Compound & System & Method & Remark & Result \\
\hline
amorphous InGaZnO4 & O atom (bonded to 1 In, 1 Ga and 1 Zn; 3.99 Å from the defect) at an O vacancy (charge 0; the missing O was bonded to 2 Ga and 1 Zn; nearest metals In at 2.1 Å, Zn at 2.1 Å, Ga at 2.2 Å, Ga at 2.9 Å and In at 3.2 Å) & DFT-r2SCAN & such values missed their lab check; a learned potential made the glass & C_Q (e²qQ/h) of ¹⁷O 4.72 MHz; asymmetry parameter of the nuclear quadrupole interaction 0.80 \\
Ga2O3 in the amorphous phase & O atom (bonded to 3 Ga; 3.70 Å from the defect) at an O vacancy (charge +2; the missing O was bonded to 3 Ga; nearest metals Ga at 2.2 Å, Ga at 2.4 Å, Ga at 2.7 Å, Ga at 3.4 Å and Ga at 3.5 Å) & LAK on r2SCAN geometries & such values missed their lab check; a learned potential made the glass & C_Q (e²qQ/h) of ¹⁷O 6.39 MHz \\